First-principles data

Within ωB97X-D3(BJ), the product complex of the gas-phase ligand exchange Ru(acac)2(CO)2 + Al(CH3)3 → Ru(acac)(CH3)(CO)2 + Al(acac)(CH3)2 (singlet; acac: acetylacetonate) is found to have a r(Ru–O) of the scissile bond of 2.25 Å, a Mayer bond order of the Ru–O bond broken in the reaction of 0.15, a r(Al–C) of the scissile bond of 3.56 Å, a Mayer bond order of the Al–C bond broken in the reaction of 0.02, a Ru–C separation for the bond created by the reaction of 2.08 Å and a Mayer bond order of the Ru–C bond formed in the reaction of 1.05.
the reactant complex of the gas-phase ligand exchange Ru(acac)3 + BH3 → RuH(acac)2 + BH2OC(CH3)(CHC(CH3)(O)) (doublet; acac: acetylacetonate) was studied in ωB97X-D3(BJ), where its r(Ru–O) of the scissile bond equals 2.02 Å, its Mayer bond order of the Ru–O bond broken in the reaction equals 0.80, its r(B–H) of the scissile bond equals 1.21 Å, its Mayer bond order of the B–H bond broken in the reaction equals 0.95, its Ru–H separation for the bond created by the reaction equals 3.02 Å and its Mayer bond order of the Ru–H bond formed in the reaction equals 0.00.